crystal  space group  theory  mean atomic volume [Å³ per atom]
Zr2Cu2Be15  R-3m  r2SCAN  9.8